Simulation summary

Ba2LaTaO6 (barium lanthanum tantalum oxide) [R-3, no. 148] was studied in HSE, where its formation energy equals -3.19 eV atom⁻¹.

Within GGA-PBEsol, Rb2NbSeBr5 [I4mm] is found to have a formation energy of -1.37 eV atom⁻¹.

Within AM05, Cl2I2PbTl2 [Cm, no. 8] is found to have a formation energy of -0.84 eV atom⁻¹.

Al6Ge2Ru [P-62m, no. 189] was studied in r2SCAN+SOC, where its formation energy equals -0.18 eV atom⁻¹.

Within HSE, intermetallic YPd2AgGa2 [P-3m1, no. 164] (remark: doubtful: it includes the strain energy of another functional's geometry) is found to have a formation energy of -0.76 eV atom⁻¹.

Within BEEF-vdW, MgCoMn3O8 (magnesium cobalt manganese oxide) [P6_3mc, no. 186] (remark: not the ground state) is found to have a formation energy of -1.79 eV atom⁻¹.

intermetallic YRu [P6_3/mmc, no. 194] was studied in MACE-MPA-0 (machine-learned potential), where its formation energy equals -0.18 eV atom⁻¹.

MgLuCuP2 (magnesium lutetium copper phosphide) [P3m1, no. 156] was studied in r2SCAN+SOC (remark: doubtful: it includes the strain energy of another functional's geometry), where its formation energy equals -1.02 eV atom⁻¹.

Within r2SCAN+rVV10, MgHgSe2 (magnesium mercury selenide) [P3m1, no. 156] (remark: doubtful: it includes the strain energy of another functional's geometry) is found to have a formation energy of -0.82 eV atom⁻¹.

Within GGA-PBEsol, Mg2HgZnS4 (magnesium mercury zinc sulfide) [P3m1, no. 156] is found to have a formation energy of -0.95 eV atom⁻¹.

In3SnPb2Sb3 (indium tin lead antimonide) [R3, no. 146] was studied in revTPSS (remark: doubtful: it includes the strain energy of another functional's geometry), where its formation energy equals 0.03 eV atom⁻¹.

CaPbHf2O6 (calcium lead hafnium oxide) [Imm2, no. 44] was studied in GGA-PBEsol, where its formation energy equals -3.05 eV atom⁻¹.